Computed values

- AgInSO (P2/m): AM05 (remark: doubtful: it includes the strain energy of another functional's geometry) enthalpy of mixing ΔH_mix from the R-3m end members AgInO2 and AgInS2 111.5 meV atom⁻¹